First-principles data

Li2MnV3O8 (R3m); PW91; directional harmonic mean hole mass ⟨1/m$_h$*⟩⁻¹ 2.438 mₑ; maximum site-projected spin moment 4.263 μB
L10 NiFe, (001) in-plane biaxial strain of -1%; EAM (force field); elastic strain energy 1.211 meV atom⁻¹; average of the two in-plane principal stresses (tension taken as positive) -1.955 GPa
Sc2BN3 (P4/mmm); PET-MAD-S 1.6 (machine-learned potential) (remark: without LO-TO splitting); ω$_{max}$(Γ) 857 1/cm
LiGaCl4 (C2/m); PBE+D3(BJ); a 11.86 Å; lattice constant b 3.555 Å; cell parameter along the c axis 6.117 Å; ρ$_{calc}$ 2.871 g/cm^3; average nearest-neighbour interatomic distance 2.382 Å; ∠(a, c) of the conventional cell 101.5 deg
CdTe, -2.4% strain applied along the [110] axis; revPBE+D3(BJ); theoretical E$_g$ 0.70 eV [measured: unstrained CdTe (zincblende, F-43m): band gap = 1.56 eV (300 K)]
ordered In$_{0.5}$Ga$_{0.5}$Sb (#8), Cm-ordered, unlike-pair fraction 56%; DFT (LDA); volume per atom 30.7 Å3/atom
NbMo (#65), shear strain of +2.25% between the [010] and [100] directions; DFT-PBE (remark: without LO-TO splitting); ω$_{max}$(Γ) 240 1/cm
ordered In$_{0.5}$Ga$_{0.5}$Te (#123); PW91; DOS near E$_F$ (about ±0.2 eV) 0.474 states/eV per atom
ordered Mg$_{0.5}$Cd$_{0.5}$Ni$_2$O$_4$ (#119); PET-OMat-S (machine-learned potential) (remark: without LO-TO splitting); ω$_{max}$(Γ) 663 1/cm
Mo10Ge3Si3 (Fmm2); PBE+D2; DOS near E$_F$ (about ±0.4 eV) 0.693 states/eV per atom
BAlAsN (P3m1); DFT-PBEsol; volume per atom 12.4 Å3/atom
PrSmO$_3$ (#156); DFT-PBEsol; volume per atom 14.3 Å3/atom